Simulation summary

r²SCAN+U+rVV10 predicts that CaMnSn2Br8 (P2/m) has a m$_e$* at 5° from c of 0.71 mₑ, an electron eff. mass (5° off the (100) normal) of 1.2 mₑ and an electron mass parallel to the b-axis of 2.7 mₑ.
r²SCAN+U predicts that monoclinic Cs$_2$Fe$_2$K$_4$O$_5$ (C2/m) has a Cs 5p electron count per atom (filled states) of 5.9, a cesium 5p band centre (filled states only, valence band top at zero) of -9.00 eV, a K 3p electron count per atom (filled states) of 5.9, a potassium 3p band centre (filled states only, valence band top at zero) of -13.39 eV, a Fe 3d electron count per atom (filled states) of 6.1 and an iron 3d band centre (filled states only, valence band top at zero) of -3.07 eV.
r²SCAN gives tetragonal CoGa$_2$Ir$_2$MgTi$_2$ (P$\bar{4}$m2) a C11 of 310 GPa, a C12 of 81.8 GPa, a C13 of 152 GPa, a C33 of 212 GPa, a C44 of 122 GPa and a C66 of 36.3 GPa.
r²SCAN gives Y3MgIn2 (Cmmm) a heat of formation of -0.49 eV per atom.